Calculated properties

- In₂Al₂N₃Sb (space group R3m): DFT (LDA) N(E) within ~0.2 eV of EF 0.201 states/eV per atom